DFT results

With RPBE, we obtain for Cr_{Sc} in Al3Sc (Pm-3m) (remark: not checked against measurements) an E_f − E_f,min for Cr sites, Al-rich limit bounded by zero native defect formation energy of 0.00 eV, an E_f − E_f,min for Cr sites, Sc-rich limit bounded by zero native defect formation energy of 1.78 eV and a formation energy relative to the most stable Cr site, at the midpoint of the chemical potential range of 0.30 eV.
Calculations on Cr on Ni's site in NiAl (Pm-3m) with RPBE (remark: not checked against measurements) yield an E_f − E_f,min for Cr sites, Ni-rich limit bounded by zero native defect formation energy of 1.08 eV, an E_f − E_f,min for Cr sites, Al-rich limit bounded by zero native defect formation energy of 0.00 eV and a formation energy relative to the most stable Cr site, at the midpoint of the chemical potential range of 0.17 eV.
With r²SCAN, we obtain for Cr on Cu's site in CuAl2 (I4/mcm) (remark: not checked against measurements; it's magnetic in only some functionals) an E_f − E_f,min for Cr sites, Cu-rich limit bounded by zero native defect formation energy of 1.00 eV, an E_f − E_f,min for Cr sites, Al-rich limit bounded by zero native defect formation energy of 0.00 eV and a formation energy relative to the most stable Cr site, at the midpoint of the chemical potential range of 0.33 eV.
Calculations on Cr_{Si} in CoSi2 (Fm-3m) with GGA-PBEsol (remark: not checked against measurements) yield an E_f − E_f,min for Cr sites, Co-rich limit bounded by zero native defect formation energy of 1.04 eV, an E_f − E_f,min for Cr sites, Si-rich limit bounded by zero native defect formation energy of 1.47 eV and a formation energy relative to the most stable Cr site, at the midpoint of the chemical potential range of 1.25 eV.